PBE0-D3(BJ) gives the gas-phase reaction MoH4 → MoH3 + H a d(Mo-H) to the leaving ligand in the reactant of 1.687 Å, a Σ(Wiberg-Mayer bond orders) to the leaving ligand of 0.95, a relaxed force constant of the breaking bond of 214 N/m, a Bader fragment charge of the leaving ligand before dissociation of -0.36 e and a vertical electronic dissociation energy (unrelaxed fragments) of 250 kJ/mol.
DFT (PBEsol) predicts that wurtzite GaN with Be on 4.17% of the cation sites and O on 4.17% of the anion sites (stress-free, one quasi-random Ga46Be2N46O2 cell, single domain) (remark: not checked against measurements) has a piezoelectric stress constant e33 of 0.79 C m⁻², a piezoelectric stress constant e31 of -0.31 C m⁻², a piezoelectric stress constant e15 of -0.19 C m⁻² and an e$_{31}$,eff of a substrate-clamped thin film of -0.49 C m⁻².